Simulation summary

Crystal & Space group & Case & Method & Remark & Result \\
\hline
CoPdTe$_4$ & No. 10 & neutral interstitial B (B$_\text{i}$), under -1.6% of biaxial strain in the (001) plane ({10-10} on the underlying hexagonal axes), 24-atom cell & LDA & - & density of states N(E) averaged over approximately E$_F$ ± 0.4 eV 0.481 states/eV per atom \\
Co$_4$Cu$_3$Al$_7$ & No. 156 & Cd-on-Cu substitution (CdCu) (next to 3 Al and 9 Cu), 16.7% Cd & GGA-PBE & - & density of states N(E) averaged over approximately E$_F$ ± 0.4 eV 0.648 states/eV per atom; near-E$_F$ spin polarization -32.93 %; net spin magnetic moment per cell 6.691 Bohr magnetons; max. atomic spin moment m$_s$ 1.222 Bohr magnetons \\
niobium monocarbide & No. 139 & B-on-C substitution (BC), under +1.6% of biaxial strain in the (001) plane, 1 in 16 & GGA-PBEsol & - & density of states N(E) averaged over approximately E$_F$ ± 0.4 eV 0.375 states/eV per atom \\
A15 Nb3Ga & Pm-3n & - & GGA-PBEsol & - & density of states N(E) averaged over approximately E$_F$ ± 0.4 eV 1.242 states/eV per atom \\
HfTe2 & P-3m1 & neutral F interstitial, 27-atom cell & LDA & - & density of states N(E) averaged over approximately E$_F$ ± 0.4 eV 0.297 states/eV per atom \\
TaNb$_3$Se$_8$ & No. 10 & neutral Se vacancy (VSe) (site 2 of 4), 24-atom cell & r²SCAN & - & density of states N(E) averaged over approximately E$_F$ ± 0.4 eV 0.566 states/eV per atom \\
La$_2$Ru$_6$InSi$_3$ & No. 25 & Y-on-La substitution (YLa) (next to 2 In, 2 La, 12 Ru and 4 Si), 1 in 4 & GGA-PBEsol & - & density of states N(E) averaged over approximately E$_F$ ± 0.4 eV 0.849 states/eV per atom \\
Ag$_5$InSnSb & No. 25 & neutral antisite Sb on the In sublattice (SbIn), 32-atom cell & GGA-PBEsol & - & density of states N(E) averaged over approximately E$_F$ ± 0.4 eV 0.341 states/eV per atom \\
Be4NiSi & F-43m & neutral Be-on-Si antisite, 24-atom cell & r²SCAN & doubtful: the average over energy may be far from the value at the Fermi level itself, and can even change the other way & density of states N(E) averaged over approximately E$_F$ ± 0.4 eV 0.216 states/eV per atom \\
Hf$_5$CN$_4$ & No. 166 & - & r²SCAN & doubtful & density of states N(E) averaged over approximately E$_F$ ± 0.4 eV 0.248 states/eV per atom \\
Nb$_3$CN$_2$ & No. 187 & neutral C vacancy (VC), 24-atom cell & AM05 & - & density of states N(E) averaged over approximately E$_F$ ± 0.4 eV 0.336 states/eV per atom \\
TiSSe & P3m1 & Sb substituting for Se (site 2 of 3), 8.33% Sb & PBE+D3(BJ) & - & density of states N(E) averaged over approximately E$_F$ ± 0.4 eV 0.358 states/eV per atom \\
RuSnSr$_2$O$_6$ & I4/m, #87 & N replacing O (6-fold site), 16.7% N doping & TPSS & - & density of states N(E) averaged over approximately E$_F$ ± 0.4 eV 0.388 states/eV per atom; near-E$_F$ spin polarization 40.60 %; net spin magnetic moment per cell 1.009 Bohr magnetons; max. atomic spin moment m$_s$ 0.562 Bohr magnetons \\
tantalum(IV) sulfide & - & free-standing 2D crystal & GGA-PBE & doubtful & density of states N(E) averaged over approximately E$_F$ ± 0.4 eV 0.448 states/eV per atom \\
ScCu$_2$ & No. 139 & - & revPBE & - & density of states N(E) averaged over approximately E$_F$ ± 0.4 eV 0.397 states/eV per atom \\
Ta2NbC3 & Immm & neutral Nb vacancy, 30-atom cell & LDA & - & density of states N(E) averaged over approximately E$_F$ ± 0.4 eV 0.278 states/eV per atom \\